Relaxed structures from a DFT study of a neutral N atom on Ge's site in clean Ge(001)-2×1, strained by −3.0% in its plane

They can include metastable forms and reference structures, such as a clean host or a free molecule. Learned potentials proposed many of the starting structures, and made any amorphous part.

A slab (Ge111H16N, net moment 1 μB), relaxed in r2SCAN+rVV10 with the first 32 atoms held:
128
Lattice="10.975 0 0 0 10.975 0 0 0 32.5" pbc="T T F"
H 3.304 0.56 6
H 8.791 0.56 6
H 4.928 2.184 6
H 10.415 2.184 6
H 0.56 3.304 6
H 6.047 3.304 6
H 2.184 4.928 6
H 7.671 4.928 6
H 3.304 6.047 6
H 8.791 6.047 6
H 4.928 7.671 6
H 10.415 7.671 6
H 0.56 8.791 6
H 6.047 8.791 6
H 2.184 10.415 6
H 7.671 10.415 6
Ge 4.116 1.372 7.026
Ge 9.603 1.372 7.026
Ge 1.372 4.116 7.026
Ge 6.859 4.116 7.026
Ge 4.116 6.859 7.026
Ge 9.603 6.859 7.026
Ge 1.372 9.603 7.026
Ge 6.859 9.603 7.026
Ge 0 0 8.47
Ge 5.487 0 8.47
Ge 2.744 2.744 8.47
Ge 8.231 2.744 8.47
Ge 0 5.487 8.47
Ge 5.487 5.487 8.47
Ge 2.744 8.231 8.47
Ge 8.231 8.231 8.47
Ge 1.371 1.372 9.905
Ge 6.861 1.372 9.91
Ge 4.117 4.116 9.911
Ge 9.602 4.115 9.903
Ge 1.372 6.86 9.909
Ge 6.858 6.859 9.905
Ge 4.114 9.604 9.904
Ge 9.604 9.602 9.91
Ge 2.745 0.002 11.345
Ge 10.972 2.743 11.343
Ge 8.229 5.485 11.342
Ge 5.484 8.231 11.343
Ge 5.493 2.747 11.356
Ge 2.743 5.488 11.353
Ge 0.003 8.233 11.355
Ge 8.232 10.973 11.353
Ge 4.115 1.371 12.789
Ge 9.606 1.374 12.792
Ge 1.365 4.112 12.787
Ge 6.868 4.119 12.802
Ge 4.118 6.864 12.793
Ge 9.597 6.853 12.785
Ge 1.38 9.608 12.795
Ge 6.853 9.598 12.788
Ge 0.012 0.012 14.237
Ge 2.741 2.745 14.228
Ge 8.239 2.74 14.246
Ge 5.496 5.501 14.239
Ge 10.96 5.476 14.23
Ge 2.749 8.235 14.242
Ge 8.224 8.222 14.226
Ge 5.48 10.968 14.232
Ge 9.599 9.603 15.646
Ge 1.388 1.378 15.694
Ge 6.85 1.366 15.67
Ge 4.108 4.128 15.659
Ge 9.614 4.104 15.703
Ge 1.354 6.858 15.656
Ge 6.866 6.865 15.7
Ge 4.121 9.604 15.698
Ge 5.464 2.743 17.094
Ge 2.732 5.502 17.096
Ge 8.228 5.472 17.142
Ge 10.956 8.232 17.091
Ge 8.235 10.964 17.095
Ge 2.748 -0.001 17.151
Ge 0.036 2.75 17.16
Ge 5.503 8.249 17.157
Ge 9.618 1.332 18.54
Ge 4.085 6.869 18.55
Ge 4.129 1.388 18.586
Ge 1.424 4.138 18.602
Ge 6.826 4.086 18.556
Ge 9.616 6.861 18.556
Ge 1.348 9.581 18.552
Ge 6.897 9.626 18.598
Ge 5.542 0.065 20.04
Ge 8.226 2.694 19.951
Ge 5.405 5.444 19.976
Ge 0.05 5.545 20.016
Ge 2.727 8.248 20.014
Ge 8.247 8.205 20.03
Ge 10.944 10.917 20.019
Ge 2.784 2.754 20.076
Ge 9.549 4.153 21.309
Ge 1.315 1.378 21.411
Ge 6.725 6.875 21.363
Ge 4.092 9.689 21.392
Ge 6.944 1.389 21.548
Ge 1.409 6.885 21.532
Ge 9.619 9.534 21.524
Ge 4.152 4.124 21.593
Ge 8.127 5.486 22.737
Ge 10.861 2.781 22.791
Ge 5.409 8.273 22.835
Ge 2.808 0.156 22.871
Ge 5.784 2.945 23.048
Ge 2.722 5.489 23.025
Ge 0.04 8.219 23.03
Ge 8.224 10.865 22.988
N 7.158 4.165 23.882
Ge 9.567 6.707 24.334
Ge 9.696 1.221 24.373
Ge 1.19 4.121 24.359
Ge 4.364 6.639 24.416
Ge 6.778 9.505 24.411
Ge 1.468 9.72 24.412
Ge 4.401 1.365 24.509
Ge 8.716 3.412 24.86
Ge 2.174 2.073 25.174
Ge 3.619 8.829 25.237
Ge 7.627 7.49 25.526
Ge 6.233 5.298 25.557
Ge 10.393 5.006 25.944
Ge 0.467 0.42 26.051
Ge 5.263 10.567 26.073

A slab (Ge111H16N, net moment 1 μB), relaxed in r2SCAN+rVV10 with the first 32 atoms held:
128
Lattice="10.975 0 0 0 10.975 0 0 0 32.5" pbc="T T F"
H 3.304 0.56 6
H 8.791 0.56 6
H 4.928 2.184 6
H 10.415 2.184 6
H 0.56 3.304 6
H 6.047 3.304 6
H 2.184 4.928 6
H 7.671 4.928 6
H 3.304 6.047 6
H 8.791 6.047 6
H 4.928 7.671 6
H 10.415 7.671 6
H 0.56 8.791 6
H 6.047 8.791 6
H 2.184 10.415 6
H 7.671 10.415 6
Ge 4.116 1.372 7.026
Ge 9.603 1.372 7.026
Ge 1.372 4.116 7.026
Ge 6.859 4.116 7.026
Ge 4.116 6.859 7.026
Ge 9.603 6.859 7.026
Ge 1.372 9.603 7.026
Ge 6.859 9.603 7.026
Ge 0 0 8.47
Ge 5.487 0 8.47
Ge 2.744 2.744 8.47
Ge 8.231 2.744 8.47
Ge 0 5.487 8.47
Ge 5.487 5.487 8.47
Ge 2.744 8.231 8.47
Ge 8.231 8.231 8.47
Ge 1.371 1.372 9.906
Ge 6.86 1.371 9.908
Ge 4.115 4.116 9.908
Ge 9.6 4.119 9.907
Ge 1.373 6.859 9.908
Ge 6.863 6.856 9.907
Ge 4.115 9.604 9.906
Ge 9.603 9.604 9.908
Ge 2.744 0 11.348
Ge 5.487 2.743 11.349
Ge 10.972 2.746 11.342
Ge 0.002 8.233 11.349
Ge 5.489 8.229 11.341
Ge 8.232 0 11.351
Ge 2.744 5.488 11.351
Ge 8.231 5.487 11.358
Ge 4.114 1.371 12.792
Ge 9.604 1.378 12.789
Ge 1.366 4.115 12.786
Ge 6.855 4.111 12.798
Ge 4.123 6.86 12.788
Ge 9.608 6.864 12.797
Ge 1.375 9.604 12.793
Ge 6.856 9.598 12.786
Ge 0.008 0.013 14.231
Ge 2.737 2.746 14.229
Ge 8.227 2.737 14.241
Ge 0.003 5.487 14.238
Ge 5.486 5.489 14.241
Ge 2.753 8.231 14.231
Ge 8.232 8.238 14.235
Ge 5.481 10.964 14.23
Ge 1.378 1.376 15.688
Ge 6.851 1.351 15.676
Ge 4.095 4.121 15.675
Ge 9.596 4.119 15.678
Ge 1.392 6.854 15.674
Ge 6.872 6.854 15.68
Ge 4.115 9.599 15.688
Ge 9.601 9.628 15.666
Ge 2.748 0.001 17.137
Ge 8.23 0.002 17.139
Ge 5.464 2.73 17.091
Ge 10.97 2.756 17.12
Ge 8.236 5.486 17.14
Ge 0.012 8.249 17.076
Ge 5.5 8.221 17.121
Ge 2.745 5.49 17.152
Ge 6.829 4.087 18.536
Ge 9.641 6.89 18.533
Ge 4.122 1.377 18.58
Ge 9.591 1.404 18.574
Ge 1.336 4.131 18.59
Ge 4.157 6.846 18.588
Ge 1.36 9.596 18.557
Ge 6.876 9.572 18.58
Ge 5.535 0.008 20
Ge 2.715 2.752 20.005
Ge 8.196 2.772 20.026
Ge 5.508 5.43 20.043
Ge 10.973 5.559 20.045
Ge 2.757 8.229 19.98
Ge 8.277 8.202 20.024
Ge 10.928 10.96 19.987
Ge 1.282 1.395 21.398
Ge 4.174 9.573 21.383
Ge 6.893 1.351 21.494
Ge 4.08 4.094 21.484
Ge 9.418 4.319 21.463
Ge 7.032 6.695 21.474
Ge 1.438 6.88 21.491
Ge 9.6 9.607 21.489
N 8.232 5.51 22.538
Ge 2.746 0.012 22.793
Ge 10.872 2.87 22.838
Ge 5.588 8.17 22.829
Ge 5.545 2.786 22.89
Ge 10.961 8.193 22.903
Ge 2.79 5.507 22.992
Ge 8.237 10.951 23.007
Ge 7.116 4.416 23.901
Ge 9.368 6.613 23.942
Ge 9.784 1.216 24.442
Ge 4.217 1.294 24.372
Ge 1.263 4.218 24.384
Ge 4.363 6.711 24.415
Ge 1.375 9.64 24.372
Ge 6.754 9.613 24.41
Ge 9.049 3.42 25.006
Ge 2.084 2.096 25.178
Ge 3.52 8.841 25.185
Ge 7.692 7.588 25.395
Ge 10.469 5.297 25.77
Ge 6.124 5.655 25.832
Ge 0.489 0.335 26.043
Ge 5.123 10.599 26.014

A slab (Ge111H16N), relaxed in r2SCAN+rVV10 with the first 32 atoms held:
128
Lattice="10.975 0 0 0 10.975 0 0 0 32.5" pbc="T T F"
H 3.304 0.56 6
H 8.791 0.56 6
H 4.928 2.184 6
H 10.415 2.184 6
H 0.56 3.304 6
H 6.047 3.304 6
H 2.184 4.928 6
H 7.671 4.928 6
H 3.304 6.047 6
H 8.791 6.047 6
H 4.928 7.671 6
H 10.415 7.671 6
H 0.56 8.791 6
H 6.047 8.791 6
H 2.184 10.415 6
H 7.671 10.415 6
Ge 4.116 1.372 7.026
Ge 9.603 1.372 7.026
Ge 1.372 4.116 7.026
Ge 6.859 4.116 7.026
Ge 4.116 6.859 7.026
Ge 9.603 6.859 7.026
Ge 1.372 9.603 7.026
Ge 6.859 9.603 7.026
Ge 0 0 8.47
Ge 5.487 0 8.47
Ge 2.744 2.744 8.47
Ge 8.231 2.744 8.47
Ge 0 5.487 8.47
Ge 5.487 5.487 8.47
Ge 2.744 8.231 8.47
Ge 8.231 8.231 8.47
Ge 1.372 1.373 9.902
Ge 6.86 1.372 9.909
Ge 4.116 4.116 9.919
Ge 9.603 4.115 9.901
Ge 1.371 6.86 9.909
Ge 6.858 6.859 9.902
Ge 4.116 9.603 9.901
Ge 9.603 9.603 9.913
Ge 2.745 0.001 11.337
Ge 0.001 2.745 11.338
Ge 8.23 5.485 11.337
Ge 5.485 8.23 11.339
Ge 8.23 0.001 11.357
Ge 5.493 2.738 11.362
Ge 2.738 5.493 11.362
Ge 0.001 8.229 11.357
Ge 4.112 1.356 12.794
Ge 9.611 1.38 12.788
Ge 1.357 4.113 12.795
Ge 6.875 4.118 12.796
Ge 9.594 6.849 12.787
Ge 4.117 6.875 12.796
Ge 1.38 9.612 12.787
Ge 6.85 9.595 12.788
Ge 0.012 0.012 14.228
Ge 2.739 2.738 14.222
Ge 8.259 2.753 14.245
Ge 5.494 5.493 14.223
Ge 10.945 5.473 14.244
Ge 8.22 8.22 14.226
Ge 2.752 8.259 14.245
Ge 5.471 10.945 14.244
Ge 6.864 1.362 15.636
Ge 4.117 4.114 15.643
Ge 1.36 6.866 15.637
Ge 9.605 9.601 15.637
Ge 1.379 1.381 15.69
Ge 9.605 4.112 15.749
Ge 6.853 6.854 15.687
Ge 4.11 9.603 15.75
Ge 5.495 2.735 17.063
Ge 2.733 5.491 17.057
Ge 10.969 8.235 17.077
Ge 8.233 10.966 17.069
Ge 2.739 0.049 17.185
Ge 0.049 2.74 17.185
Ge 8.184 5.487 17.175
Ge 5.484 8.182 17.177
Ge 9.588 1.341 18.538
Ge 9.61 6.881 18.542
Ge 1.341 9.595 18.547
Ge 6.879 9.612 18.537
Ge 4.16 1.455 18.603
Ge 6.775 4.076 18.595
Ge 1.455 4.163 18.603
Ge 4.069 6.771 18.592
Ge 5.532 0.028 19.978
Ge 8.208 2.708 19.964
Ge 0.028 5.532 19.981
Ge 2.71 8.205 19.967
Ge 8.211 8.215 19.979
Ge 10.954 10.965 19.996
Ge 2.948 2.948 20.131
Ge 5.258 5.261 20.134
Ge 1.435 1.431 21.326
Ge 9.613 4.106 21.322
Ge 6.774 6.771 21.338
Ge 4.124 9.596 21.321
N 4.101 4.101 21.403
Ge 6.809 1.439 21.482
Ge 1.428 6.82 21.488
Ge 9.572 9.583 21.514
Ge 10.965 2.716 22.749
Ge 5.267 2.918 22.733
Ge 8.234 5.47 22.736
Ge 2.718 10.944 22.727
Ge 2.9 5.286 22.754
Ge 5.488 8.228 22.756
Ge 8.186 0.029 22.987
Ge 0.012 8.198 22.988
Ge 4.106 1.312 24.23
Ge 6.714 4.262 24.248
Ge 1.265 4.178 24.267
Ge 4.245 6.734 24.268
Ge 9.603 6.726 24.338
Ge 1.306 9.74 24.346
Ge 9.727 1.319 24.352
Ge 6.688 9.673 24.363
Ge 2.008 2.065 25.14
Ge 8.816 3.403 25.127
Ge 3.393 8.848 25.129
Ge 7.482 7.54 25.154
Ge 10.55 5.088 25.943
Ge 5.034 10.633 25.934
Ge 0.362 0.372 26.022
Ge 5.826 5.834 25.971

A slab (Ge111H16N, net moment 1 μB), relaxed in r2SCAN+rVV10 with the first 32 atoms held:
128
Lattice="10.975 0 0 0 10.975 0 0 0 32.5" pbc="T T F"
H 3.304 0.56 6
H 8.791 0.56 6
H 4.928 2.184 6
H 10.415 2.184 6
H 0.56 3.304 6
H 6.047 3.304 6
H 2.184 4.928 6
H 7.671 4.928 6
H 3.304 6.047 6
H 8.791 6.047 6
H 4.928 7.671 6
H 10.415 7.671 6
H 0.56 8.791 6
H 6.047 8.791 6
H 2.184 10.415 6
H 7.671 10.415 6
Ge 4.116 1.372 7.026
Ge 9.603 1.372 7.026
Ge 1.372 4.116 7.026
Ge 6.859 4.116 7.026
Ge 4.116 6.859 7.026
Ge 9.603 6.859 7.026
Ge 1.372 9.603 7.026
Ge 6.859 9.603 7.026
Ge 0 0 8.47
Ge 5.487 0 8.47
Ge 2.744 2.744 8.47
Ge 8.231 2.744 8.47
Ge 0 5.487 8.47
Ge 5.487 5.487 8.47
Ge 2.744 8.231 8.47
Ge 8.231 8.231 8.47
Ge 1.371 1.372 9.908
Ge 6.86 1.372 9.907
Ge 4.116 4.117 9.907
Ge 9.604 4.115 9.903
Ge 1.372 6.86 9.907
Ge 6.859 6.859 9.915
Ge 4.115 9.603 9.903
Ge 9.602 9.602 9.907
Ge 5.489 2.746 11.347
Ge 10.973 2.745 11.347
Ge 2.746 5.489 11.349
Ge 10.973 8.23 11.348
Ge 2.744 10.973 11.345
Ge 8.23 10.974 11.349
Ge 8.238 5.48 11.351
Ge 5.48 8.238 11.352
Ge 4.114 1.373 12.784
Ge 9.602 1.372 12.79
Ge 1.372 4.116 12.787
Ge 6.866 4.108 12.795
Ge 4.109 6.866 12.798
Ge 9.611 6.852 12.794
Ge 1.372 9.602 12.788
Ge 6.851 9.612 12.795
Ge 0.009 0.006 14.228
Ge 5.48 0.016 14.243
Ge 2.744 2.743 14.226
Ge 8.228 2.725 14.247
Ge 0.014 5.484 14.244
Ge 5.502 5.498 14.224
Ge 2.725 8.229 14.247
Ge 8.222 8.222 14.217
Ge 4.127 4.123 15.648
Ge 9.597 9.596 15.639
Ge 1.378 1.377 15.679
Ge 6.849 1.372 15.714
Ge 9.609 4.106 15.672
Ge 1.371 6.853 15.715
Ge 6.864 6.862 15.686
Ge 4.103 9.611 15.673
Ge 2.744 0.008 17.13
Ge 0.005 2.744 17.125
Ge 5.483 2.797 17.136
Ge 2.798 5.482 17.128
Ge 8.245 5.479 17.117
Ge 5.477 8.243 17.112
Ge 10.92 8.23 17.119
Ge 8.227 10.92 17.113
Ge 9.58 1.343 18.519
Ge 1.399 4.132 18.544
Ge 1.341 9.586 18.528
Ge 4.134 1.397 18.555
Ge 6.87 4.165 18.606
Ge 4.162 6.868 18.6
Ge 9.566 6.851 18.606
Ge 6.852 9.561 18.597
Ge 5.538 0.052 19.989
Ge 8.227 2.709 19.968
Ge 2.781 2.787 19.988
Ge 0.065 5.531 19.989
Ge 2.709 8.223 19.964
Ge 10.881 10.893 19.955
Ge 5.641 5.646 20.144
Ge 8.073 8.076 20.131
N 6.869 6.872 21.243
Ge 1.322 1.335 21.324
Ge 9.556 4.191 21.307
Ge 4.192 9.545 21.306
Ge 6.89 1.392 21.51
Ge 4.16 4.165 21.509
Ge 1.397 6.89 21.513
Ge 9.533 9.534 21.511
Ge 8.038 5.71 22.502
Ge 5.709 8.037 22.517
Ge 2.769 10.934 22.735
Ge 10.945 2.785 22.766
Ge 8.261 0.011 22.982
Ge 5.505 2.769 22.958
Ge 2.779 5.515 22.975
Ge 0.004 8.253 22.975
Ge 6.803 4.392 24.198
Ge 4.433 6.761 24.238
Ge 9.445 6.838 24.188
Ge 6.816 9.478 24.197
Ge 4.136 1.272 24.298
Ge 1.248 4.207 24.343
Ge 9.759 1.315 24.404
Ge 1.345 9.732 24.375
Ge 8.933 3.506 24.965
Ge 3.524 8.891 24.977
Ge 2.046 2.094 25.182
Ge 7.645 7.67 25.586
Ge 5.176 10.522 25.734
Ge 10.484 5.23 25.765
Ge 0.419 0.381 26.056
Ge 5.886 5.821 26.051

A slab (Ge111H16N), relaxed in r2SCAN+rVV10 with the first 32 atoms held:
128
Lattice="10.975 0 0 0 10.975 0 0 0 32.5" pbc="T T F"
H 3.304 0.56 6
H 8.791 0.56 6
H 4.928 2.184 6
H 10.415 2.184 6
H 0.56 3.304 6
H 6.047 3.304 6
H 2.184 4.928 6
H 7.671 4.928 6
H 3.304 6.047 6
H 8.791 6.047 6
H 4.928 7.671 6
H 10.415 7.671 6
H 0.56 8.791 6
H 6.047 8.791 6
H 2.184 10.415 6
H 7.671 10.415 6
Ge 4.116 1.372 7.026
Ge 9.603 1.372 7.026
Ge 1.372 4.116 7.026
Ge 6.859 4.116 7.026
Ge 4.116 6.859 7.026
Ge 9.603 6.859 7.026
Ge 1.372 9.603 7.026
Ge 6.859 9.603 7.026
Ge 0 0 8.47
Ge 5.487 0 8.47
Ge 2.744 2.744 8.47
Ge 8.231 2.744 8.47
Ge 0 5.487 8.47
Ge 5.487 5.487 8.47
Ge 2.744 8.231 8.47
Ge 8.231 8.231 8.47
Ge 1.373 1.374 9.902
Ge 6.862 1.365 9.913
Ge 4.109 4.117 9.912
Ge 9.611 4.112 9.907
Ge 1.37 6.857 9.908
Ge 6.855 6.868 9.907
Ge 4.117 9.605 9.902
Ge 9.601 9.601 9.908
Ge 2.746 0.003 11.336
Ge 5.49 2.745 11.345
Ge 8.228 5.485 11.33
Ge 10.972 8.228 11.348
Ge 0.019 2.747 11.352
Ge 2.726 5.482 11.362
Ge 5.49 8.252 11.354
Ge 8.227 10.955 11.364
Ge 4.117 1.372 12.781
Ge 9.615 1.367 12.773
Ge 1.37 4.109 12.838
Ge 6.864 4.121 12.78
Ge 9.592 6.847 12.778
Ge 4.111 6.87 12.773
Ge 1.376 9.609 12.772
Ge 6.852 9.601 12.842
Ge 0.015 0.005 14.217
Ge 8.244 2.741 14.203
Ge 5.489 5.505 14.207
Ge 2.742 8.24 14.213
Ge 5.476 0.042 14.268
Ge 2.79 2.738 14.264
Ge 10.917 5.475 14.257
Ge 8.224 8.175 14.259
Ge 1.357 6.858 15.627
Ge 9.605 9.594 15.626
Ge 1.384 1.374 15.674
Ge 6.875 1.44 15.697
Ge 4.183 4.14 15.696
Ge 9.539 4.089 15.729
Ge 6.84 6.797 15.736
Ge 4.109 9.605 15.673
Ge 8.231 10.964 17.049
Ge 2.774 0.028 17.12
Ge 0.004 2.738 17.116
Ge 2.733 5.494 17.055
Ge 5.482 8.236 17.117
Ge 10.929 8.187 17.057
Ge 5.666 2.929 17.231
Ge 8.048 5.295 17.277
Ge 4.205 1.45 18.537
Ge 9.518 1.401 18.503
Ge 1.389 4.14 18.526
N 6.836 4.09 18.465
Ge 4.153 6.777 18.511
Ge 9.556 6.807 18.543
Ge 1.336 9.575 18.513
Ge 6.877 9.625 18.527
Ge 8.026 2.921 19.735
Ge 5.616 5.243 19.759
Ge 2.747 8.191 19.947
Ge 5.535 0.046 19.976
Ge 2.757 2.752 19.951
Ge 0.05 5.538 19.976
Ge 8.242 8.245 19.962
Ge 10.885 10.942 19.953
Ge 9.516 4.152 21.221
Ge 6.841 6.764 21.224
Ge 1.341 1.349 21.285
Ge 4.108 9.623 21.304
Ge 6.869 1.481 21.409
Ge 4.161 4.069 21.419
Ge 1.4 6.891 21.485
Ge 9.579 9.581 21.486
Ge 10.882 2.723 22.625
Ge 2.723 0.012 22.736
Ge 8.229 5.502 22.738
Ge 5.438 8.15 22.652
Ge 8.22 0.046 22.89
Ge 2.776 5.471 22.894
Ge 5.49 2.745 22.971
Ge 0.004 8.234 22.963
Ge 1.203 4.12 24.194
Ge 6.706 9.612 24.204
Ge 4.169 1.221 24.344
Ge 9.726 1.335 24.299
Ge 6.823 4.268 24.34
Ge 9.684 6.7 24.338
Ge 4.248 6.784 24.322
Ge 1.324 9.745 24.337
Ge 2.039 2.042 25.09
Ge 7.566 7.544 25.094
Ge 3.429 8.896 25.12
Ge 8.931 3.438 25.156
Ge 5.143 10.53 25.923
Ge 0.359 0.396 25.967
Ge 10.665 5.075 25.96
Ge 5.885 5.895 25.989

A slab (Ge111H16N, net moment 0.9 μB), relaxed in r2SCAN+rVV10 with the first 32 atoms held:
128
Lattice="10.975 0 0 0 10.975 0 0 0 32.5" pbc="T T F"
H 3.304 0.56 6
H 8.791 0.56 6
H 4.928 2.184 6
H 10.415 2.184 6
H 0.56 3.304 6
H 6.047 3.304 6
H 2.184 4.928 6
H 7.671 4.928 6
H 3.304 6.047 6
H 8.791 6.047 6
H 4.928 7.671 6
H 10.415 7.671 6
H 0.56 8.791 6
H 6.047 8.791 6
H 2.184 10.415 6
H 7.671 10.415 6
Ge 4.116 1.372 7.026
Ge 9.603 1.372 7.026
Ge 1.372 4.116 7.026
Ge 6.859 4.116 7.026
Ge 4.116 6.859 7.026
Ge 9.603 6.859 7.026
Ge 1.372 9.603 7.026
Ge 6.859 9.603 7.026
Ge 0 0 8.47
Ge 5.487 0 8.47
Ge 2.744 2.744 8.47
Ge 8.231 2.744 8.47
Ge 0 5.487 8.47
Ge 5.487 5.487 8.47
Ge 2.744 8.231 8.47
Ge 8.231 8.231 8.47
Ge 1.37 1.371 9.893
Ge 6.851 1.405 9.923
Ge 4.113 4.113 9.899
Ge 9.569 4.126 9.919
Ge 1.405 6.851 9.923
Ge 6.861 6.862 9.892
Ge 4.126 9.569 9.919
Ge 9.605 9.605 9.9
Ge 8.227 0.009 11.329
Ge 10.967 2.749 11.317
Ge 0.01 8.227 11.328
Ge 2.749 10.968 11.315
Ge 5.481 2.801 11.388
Ge 2.801 5.48 11.388
Ge 8.17 5.495 11.379
Ge 5.495 8.17 11.38
Ge 4.111 1.363 12.752
Ge 9.573 1.415 12.758
Ge 1.364 4.111 12.754
Ge 9.603 6.855 12.752
Ge 1.416 9.572 12.755
Ge 6.856 9.603 12.754
Ge 6.684 4.296 12.93
Ge 4.296 6.683 12.93
Ge 0.017 0.013 14.18
Ge 2.806 2.805 14.173
Ge 8.175 2.814 14.207
N 5.494 5.491 14.159
Ge 10.964 5.478 14.193
Ge 2.813 8.175 14.207
Ge 8.169 8.167 14.173
Ge 5.477 10.965 14.193
Ge 4.308 4.306 15.406
Ge 6.686 6.681 15.455
Ge 1.413 1.408 15.636
Ge 6.858 1.369 15.608
Ge 1.365 6.862 15.607
Ge 9.581 9.578 15.588
Ge 9.604 4.112 15.655
Ge 4.114 9.602 15.654
Ge 2.824 5.504 16.95
Ge 5.499 2.822 16.959
Ge 8.166 5.484 17.025
Ge 5.488 8.162 17.02
Ge 10.969 8.241 17.027
Ge 8.243 10.973 17.018
Ge 2.746 0.011 17.089
Ge 0.015 2.742 17.085
Ge 4.146 1.442 18.447
Ge 1.453 4.142 18.434
Ge 6.891 9.583 18.438
Ge 9.594 1.345 18.492
Ge 6.842 4.097 18.499
Ge 4.097 6.842 18.494
Ge 9.587 6.88 18.452
Ge 1.346 9.593 18.498
Ge 5.556 0.053 19.871
Ge 8.225 2.724 19.924
Ge 2.774 2.776 19.92
Ge 5.439 5.443 19.941
Ge 0.07 5.539 19.871
Ge 2.728 8.221 19.924
Ge 8.251 8.253 19.92
Ge 10.928 10.932 19.951
Ge 9.642 4.143 21.247
Ge 4.137 9.649 21.247
Ge 1.358 1.383 21.276
Ge 6.838 6.864 21.278
Ge 6.892 1.376 21.444
Ge 1.39 6.879 21.445
Ge 4.102 4.094 21.469
Ge 9.585 9.576 21.469
Ge 2.755 0.025 22.679
Ge 10.97 2.762 22.71
Ge 8.253 5.509 22.668
Ge 5.48 8.26 22.7
Ge 5.503 2.732 22.924
Ge 2.743 5.488 22.935
Ge 0.012 8.226 22.934
Ge 8.237 10.971 22.944
Ge 4.168 1.232 24.305
Ge 9.782 1.293 24.321
Ge 1.227 4.174 24.324
Ge 6.876 4.238 24.262
Ge 9.65 6.719 24.304
Ge 4.287 6.787 24.31
Ge 1.382 9.732 24.276
Ge 6.713 9.657 24.324
Ge 2.057 2.056 25.117
Ge 8.968 3.411 25.119
Ge 7.541 7.54 25.117
Ge 3.48 8.9 25.121
Ge 5.91 5.823 25.941
Ge 0.429 0.342 25.962
Ge 10.594 5.122 25.983
Ge 5.109 10.608 25.985
